Computed values

| Formula | Symmetry | Case | Functional | Remark | Result |
|---|---|---|---|---|---|
| Cl12Fe12HgO13 | P-1 | - | r2SCAN+U+rVV10 | - | exfoliation energy 12.4 meV/Å² |
| HfN electrode on 2.83-nm-thick HfO2 and 0.5-nm-thick SiO2 with a capping plane containing 1 Al and an oxygen plane containing 2 C and 1 N | - | - | GGA-PBE | - | work of separation 7.84 J/m² |
| delta-NTa | Fm-3m | (111) surface | r2SCAN+rVV10 | perhaps lowered by a distortion | surface energy 2.19 J/m2 |
| InSe:Cd (10% GaSe, [Cd] = 10^16.65 cm⁻³, growth temperature 650 °C, anion share 0.75) | - | - | Our DFT code (r2SCAN) | - | log10 of the holes per cm³ 16.59; log10 of the solubility per cm³ 18.14; supersaturation -0.331 eV |
| H–Si–NH–Si(O)–Cl dimers | - | - | VASP (PBE, initial state) | - | Si 2p shift of the right atom 1.02 eV |
| B2N3Ni2Y3 | I4/mmm | (001) surface | RPBE | - | adsorption energy of H by RPBE 0.24 eV |
| scheelite GeHfO4 | - | - | r²SCAN | - | density 8.44 g/cm³; energy above competing phases -18 meV/atom; cohesive energy 6.43 eV/atom |
| SiO2 with the CAN topology at 355 K and 3 bar | - | - | PBE-D3(BJ) | - | energy above the quartz form 10.4 kJ/mol per T |
| MoP2Ru2Zr | P21/m | - | GGA-PBEsol | - | volume 14.1 Å³/atom |
| BRh3Sc | Pm-3m | (111) surface | r2SCAN+rVV10 | - | surface energy 2.61 J/m2 |
| Si: the Si(001) surface with 2 P, 1 Si and 1 H added, structure bccd73 | - | - | Our DFT code (PBEsol) | - | energy from the start -0.22 eV |
| 40 nm of Si with 4×10²⁰ cm⁻³ P on 2×10¹⁸ cm⁻³ B, after 0.001 s at 1165 °C | - | - | Our DFT code (PBEsol) | - | sheet resistance 132 Ω/sq; active dopant at the surface 30.6 10¹⁹ cm⁻³ |
| ThNi2Sn2 | P4/nmm | - | r²SCAN | - | volume 19.7 Å³/atom |
| Sn dopant in Al39Ga6In3N48 under an applied strain of +1.5% | - | - | HSE (32% exact exchange) | - | energy over the unstrained binaries 44 meV per cation |
| Co Σ5(210) grain boundary with two B atoms | - | - | Our DFT code (PBE) | - | boundary energy -0.403 J/m²; segregation energy -1.52 eV per solute; boundary expansion 0.458 Å |
| ScZrF7 | Cmmm | - | r²SCAN | - | net magnetic moment 0.00 μB/atom |